First-principles data

At the PBEsol level, the hexagonal magnesium sulphide (10-10) surface (P63mc) (7.0 Å thin film) shows a calculated smallest direct gap of 2.828 eV.